formula  symmetry  functional  theoretical band gap [eV]
RbAgHgTe2  I-4m2  HSEsol  0.87